DFT results

atomic iodine on the cobalt/silicon-terminated (100) face of CoSi precovered with silicon at 13.7 atoms/nm², 1.17 nm² cell by rev-vdW-DF2 -> nearest-neighbour I_ads–Si_surf distance 2.50 Å
atomic I adsorbed on Si-terminated MnP-type RhSi(011) (axes b < a < c) precovered with 12.6 Si per nm², 1.58 nm² cell by rev-vdW-DF2 (remark: the search may have missed a lower arrangement of the layer) -> nearest-neighbour I_ads–Si_surf distance 2.52 Å